beta-trisilicon tetranitride, phosphorus on the silicon site neighboring boron on the silicon site (P(Si)–B(Si)), defect charge 0, C1 point symmetry / r²SCAN / interatomic distance d_P–N from the defect P, averaged over 4 adjacent N atoms: 1.665 Å / interatomic distance d_B–N from the defect B, averaged over 3 adjacent N atoms: 1.587 Å / total spin magnetic moment: 0 Bohr magnetons